{"formula": "rutile (titanium dioxide)", "case": "neutral H interstitial (Hᵢ), 24-atom cell, Ti-rich", "xc": "LDA", "defect formation energy [eV]": -0.2}